| formula | symmetry | system | functional | remark | static relative permittivity |
|---|---|---|---|---|---|
| Cu2ScAlO4 | R-3m | 1 + 1 superlattice | DFT (PBEsol) | - | 11 |
| tetragonal K2BrCl | #123 | m/n superlattice, m = 3, n = 3 | DFT (PBEsol) | - | 6 |
| triclinic yttrium lutetium bismuth oxide YLuBi2O8 | #2 | m/n superlattice, m = 2, n = 2 | DFT (PBEsol) | doubtful | 22 |
| trigonal lithium tantalum niobium oxide Li2TaNbO4 | #164 | m/n superlattice, m = 2, n = 2 | DFT (PBEsol) | - | 14 |